Task: estimate the G0W0@ωB97X-D3(BJ)//ωB97X-D3(BJ) result for gaseous HOI (name: hypoiodous acid) (remark: not checked against measurements).
Answer: binding energy of occupied level 6 (counted from the highest, with levels of like energy grouped) 22.0 eV and binding energy of occupied level 7 (counted from the highest, with levels of like energy grouped) 31.6 eV